Ru(0001) surface with a 1/4 ML p(2×2) oxygen adlayer in hcp hollow sites, surface Ru atom (bonded to O and 9 Ru, and to C of the adsorbate; 1.1 Å below the adsorbate-free surface's top heavy atom) beside the adsorbed product of the step Pt(MeCp)Me3 → C9H15Pt* + H* (Pt(MeCp)Me3 dissociates at a C-H bond of the ring's methyl), adsorbate coverage of 0.99 per nm² by RPBE ΔSCF on r²SCAN+rVV10 geometries (remark: its lab check passed, but had no case like this; the product may have lower forms) -> Ru 3d5/2 binding energy (referenced to the Fermi level, calibrated to one measured line) 280.11 eV, Ru 3d5/2 CLS relative to the substrate component 0.11 eV